DFT results

CrTi2O6 [I41md] by r2SCAN+U (remark: not an altermagnet) → current spin polarization P (maximized over direction) 0.00 %, largest altermagnetic splitting between spin-up and spin-down bands 0.00 eV, average altermagnetic spin splitting 0.000 eV
Ca2Au2O3 [Pmm2, orthorhombic] by DFT-r2SCAN → density ρ 8.30 g/cc, decomposition energy ΔEd (compound minus competing phases) 74 meV atom⁻¹, cohesive energy per atom 4.66 eV atom⁻¹, electronic DOS g(EF) 0.12 per eV per atom
CuCo2FeO5 [Cmcm, orthorhombic] by r2SCAN+U → net magnetic moment μ 0.0 Bohr magnetons per atom
Fe5Si2S [P4/mmm, tetragonal] by DFT-r2SCAN → highest magnetic moment on any atom 2.91 μB, saturation magnetic polarisation Js 0.00 T, abs(P(EF)) 0.00 %, energy change from FM to the most stable non-FM ordering -15 meV per magnetic atom
W2FePd [C2/c, monoclinic] by the learned potential PET-OMATPES, at its own relaxed structure and not DFT's → equilibrium volume predicted by a machine-learned interatomic potential 14.85 A^3/atom, MLFF-predicted E_form after MLFF relaxation -0.007 eV atom⁻¹, ΔE_MLIP vs. competing phases (all phases MLIP-relaxed) 58 meV atom⁻¹
K2NaCr3H12 [C2/c, monoclinic] by DFT-r2SCAN → density ρ 2.22 g/cc, decomposition energy ΔEd (compound minus competing phases) 27 meV atom⁻¹, cohesive energy per atom 2.45 eV atom⁻¹
Lu2B4O9 [P-1, triclinic] by DFT-r2SCAN → ΔEf -3.0 eV atom⁻¹
ThOsTa2O3 [Cmme, orthorhombic] by the RPA on formation and cohesion (on r2SCAN's orbitals) → formation energy in the random phase approximation -2.28 eV atom⁻¹